Q: What does rev-vdW-DF2//r2SCAN+rVV10 give for the reaction O-H* + SiMe3(OMe) + MeNH2 → O-SiMe3* + MeOH + MeNH2 (first ligand exchange) on α-cristobalite SiO2(101) surface with a single-silanol density of 4.9 nm⁻² (A = 1.63 nm² per surface cell) (remark: not checked against measurements)?
A: The co-adsorption energy of both molecules before reaction (negative if bound) is -1.61 eV, the reaction energy (from the separated reactants to the separated products) is -0.19 eV, the reaction energy (from the separated reactants to the separated products, at the best site found) is -0.42 eV, the reaction energy (from the separated reactants to the adsorbed products, before desorption) is -1.42 eV and the desorption energy of both gaseous products is 1.23 eV.

Task: estimate the ωB97M-V//r2SCAN+rVV10 result for the etch step (*Si)2(*SiH)SiF + HF(g) + HF(g) → (*Si)(*SiH)SiF2 + *SiH + HF(g) (HF breaking the Si-Si back bond, with a second HF as the proton's relay) on Si(100)-(2×1), with one H on each dimer atom (1.18 nm² cell) (remark: not checked against measurements).
Answer: co-adsorption energy of both molecules before reaction (negative if bound) -0.74 eV, reaction energy (from the separated reactants to the separated products) -0.89 eV, reaction energy (from the separated reactants to the adsorbed products, before desorption) -1.17 eV and desorption energy of the gaseous product 0.28 eV

Q: What does HSE06-D3(BJ)//r2SCAN+rVV10 with a CCSD(T) cluster correction give for the etch step (*Ge)2(*GeH)GeH + H2O(g) + NH3(g) → (*Ge)2(*GeH)Ge(OH) + H2(g) + NH3(g) (H2O replacing H, with NH3 as the proton's relay) on Ge(100)-(2×1), with one H on each dimer atom (1.28 nm² cell) (remark: not checked against measurements)?
A: The co-adsorption energy of both molecules before reaction (negative if bound) is -0.63 eV, the reaction energy (from the separated reactants to the separated products) is 0.09 eV, the reaction energy (from the separated reactants to the adsorbed products, before desorption) is -0.36 eV and the desorption energy of both gaseous products is 0.45 eV.

Q: What does rev-vdW-DF2//r2SCAN+rVV10 give for the reaction N-Hf(NMe2)3* + NH3 + NH3 → N-Hf(NH2)(NMe2)2* + HNMe2 + NH3 (co-reactant's ligand exchange; following N-H* + Hf(NMe2)4 → N-Hf(NMe2)3* + HNMe2; the grafted Hf is bonded to one NH and one NH2 of the surface) on β-Si3N4(0001) terminated with 6.0 NH2 and 6.0 NH groups per nm² (A = 1.50 nm² per surface cell) (remark: not checked against measurements)?
A: The co-adsorption energy of both molecules before reaction (negative if bound) is -1.01 eV, the reaction energy (from the separated reactants to the separated products) is 0.11 eV, the reaction energy (from the separated reactants to the separated products, at the best site found) is -0.05 eV, the reaction energy (from the separated reactants to the adsorbed products, before desorption) is -0.41 eV and the desorption energy of both gaseous products is 0.52 eV.